HfNiAuAl in P-3m1, (10-10) slab, film 3.7 angstroms in thickness by DFT (PBEsol) => density of states N(E) averaged over approximately EF ± 0.2 eV 0.828 states/eV per atom
Mn2SCl2 in C2/m, Fe substituting for Mn, 1 in 12 by rVV10 => calculated energy gap between occupied and unoccupied states 0.407 eV
CaZn7O8 in P3m1 by MACE-MPA-0 (machine-learned potential) => bulk modulus 116 GPa
tetragonal BaO2 in I4/mmm, Al substituting for O, 1 in 32 by r2SCAN+rVV10 => substitutional energy 4.91 eV
Ga4SnSb2Se in I-42m by HSEsol => calculated largest gap near EF 0.802 eV, calculated energy gap between occupied and unoccupied states 0.802 eV
BiSbSSe2 in Cm by rev-vdW-DF2 => reciprocal of the direction-averaged inverse hole effective mass 0.456 m0
potassium nitrite (KNO2) in P21/c, (001) slab, film 10.1 angstroms in thickness by hybrid DFT (HSE06) => VBM depth below vacuum 6.14 eV
Pt2SSe3, In substituting for Pt (next to 6 Se) in a sheet, 1 in 12 by EV93 (remark: doubtful) => WF 5.55 eV
LaPTe in Pnma, (010) slab, film 8.0 angstroms in thickness by DFT (r2SCAN) => VBM depth below vacuum 4.57 eV
SnZnHg2S4 in P-42m by rev-vdW-DF2 => cell volume per atom 26.1 A^3/atom
Mo8Ga40Ge in R-3, neutral missing gallium atom (v(Ga)) (site 7 of 8), cell size N_atoms = 49 by DFT (r2SCAN) => average outward relaxation of the first-neighbor shell around the defect -0.072 Å, maximum host-atom displacement 0.621 Å
LuCuO3 in R-3c by DFT (r2SCAN) => reflectivity R(λ = 589 nm) 29.00 %, refractive index at a wavelength of 589 nm 1.660, imaginary part of the refractive index at 589 nm 1.509, refractive index at a wavelength of 193 nm 2.113, imaginary part of the refractive index at 193 nm 0.289
Ti6C2N in P42/mnm, (100) slab, film 7.4 angstroms in thickness by hybrid DFT (HSE06) (remark: doubtful: it includes the strain energy of another functional's geometry) => surface formation energy 2.95 J m⁻²
LaRh2PtB in P4/mmm by DFT (r2SCAN) => density of states N(E) averaged over approximately EF ± 0.4 eV 0.230 states/eV per atom
W4Mo5 in I4/mmm by hybrid DFT (HSE06) => density of states N(E) averaged over approximately EF ± 0.4 eV 0.445 states/eV per atom
Fr2NaAlCl6 in Fm-3m by PET-MAD-S 1.6 (machine-learned potential) => VRH shear modulus G 14.38 GPa, Hill-averaged Young's modulus 36.25 GPa, elastic constant C11 43.17 GPa, elastic constant C12 16.20 GPa, elastic constant C44 15.02 GPa, Hill-averaged Poisson ratio 0.260
BaRuV2O8 in P-3m1, molybdenum atom occupying a vanadium lattice site (Mo(V)), on 1 of 6 sublattice sites by DFT (PBEsol) => density of states N(E) averaged over approximately EF ± 0.4 eV 0.308 states/eV per atom, spin polarization around the Fermi energy -65.77 %, M_tot per cell 4.996 Bohr magnetons, highest spin moment of any atom 0.930 Bohr magnetons
YNiGa in Pnma by DFT-LDA => density of states N(E) averaged over approximately EF ± 0.4 eV 0.707 states/eV per atom
Sc2Rh4Pt2B in I4/mmm, neutral missing platinum atom (v(Pt)), cell size N_atoms = 36 by DFT (PBEsol) => density of states N(E) averaged over approximately EF ± 0.4 eV 0.660 states/eV per atom
omega-phase titanium by DFT-LDA => density of states N(E) averaged over approximately EF ± 0.4 eV 1.124 states/eV per atom
Cu2ZnGeTe4 in I-42m, zirconium atom occupying a zinc lattice site (Zr(Zn)), on 1 of 4 sublattice sites by hybrid DFT (HSE06) (remark: doubtful: a missing or small moment may come from starting with too little spin, or none) => M_tot per cell 0.020 Bohr magnetons, highest spin moment of any atom 0.003 Bohr magnetons
Ir2Co2PtAl5 in P-1, gallium atom occupying an aluminum lattice site (Ga(Al)) (next to 6 Al, 3 Co, 4 Ir and 1 Pt), on 1 of 15 sublattice sites by DFT (r2SCAN) => lattice parameter a 4.050 Å, b lattice parameter 5.146 Å, cell parameter along the c axis 6.903 Å, mean dopant-site bond length (CN = 14) 2.740 Å, change in average atomic volume 0.217 %
TiCuSb in I4/mmm, neutral missing copper atom (v(Cu)), 30-atom supercell, elemental reference states by r2SCAN+SOC (remark: doubtful: it includes the strain energy of another functional's geometry) => formation energy 0.23 eV
Co2PtNi3 in Amm2, (010) slab, film 7.7 angstroms in thickness by hybrid DFT (HSE06) (remark: doubtful: the run may have ended in a false, metastable or unconverged electronic or spin state) => WF 4.35 eV
BaMoF6, thin (11-20)-oriented layer, thickness t ≈ 11 Å (ordered-cell indices) by DFT (PBEsol) => WF 4.97 eV
Co5IrPd6 in Cm, near configuration by DFT (PBEsol) => density of states N(E) averaged over approximately EF ± 0.4 eV 1.133 states/eV per atom, spin polarization around the Fermi energy -45.43 %, highest spin moment of any atom 2.003 Bohr magnetons, binding energy Eb of the defect pair (negative for attraction) 0.044 eV
Y2Au2Sn in P42/mnm, (101) slab, film 10.7 angstroms in thickness by hybrid DFT (HSE06) => WF 3.58 eV
UPt in R-3m, (11-20) slab, film 5.7 angstroms in thickness by PBEsol+SOC => surface formation energy 1.81 J m⁻²
Ba2CuO3 in Immm, Ce substituting for Ba, 1 in 10 by DFT (PBEsol) => substitutional energy -2.12 eV
platinous sulfide (PtS) in P42/m, iodine atom occupying a sulfur lattice site (I(S)), on 1 of 16 sublattice sites by AM05 (remark: doubtful: it includes the strain energy of another functional's geometry) => substitutional energy 2.23 eV
Zr2C in P-3m1 by rSCAN => density of states N(E) averaged over approximately EF ± 0.4 eV 0.743 states/eV per atom
manganese thiochromite (MnCr2S4) in P-1, neutral missing sulfur atom (v(S)) (4-fold site), cell size N_atoms = 28 by PBEsol+DMFT => largest local d moment surviving at long times in the paramagnet 4.521 Bohr magnetons, maximum short-time (τ = 0) d-shell moment 4.579 Bohr magnetons